Computed values

[r2SCAN] Nd3CuSiS7 (No. 173), at 300 K: a-axis κph within one 100 nm crystallite = 1.4 W/(m K), κL along b in a single 100 nm grain = 1.4 W/(m K), lattice thermal conductivity κL of an individual 100 nm crystallite along the c axis = 2.2 W/(m K)